Crystal, Symmetry, System, Functional, Remark, net spin magnetization integrated over the cell [Bohr magnetons], Largest atomic spin magnetic moment [Bohr magnetons]
Sr4Cr3O10, I4/mmm, "N substituting for O (site 2 of 4), 5% N", DFT-HSE06, not the ground state, 11, 1.933
ScGa4Al3N8, Cm, "zinc on the gallium site (site 4 of 4), site fraction 1/8", DFT-PBEsol, doubtful, 0.104, 0.029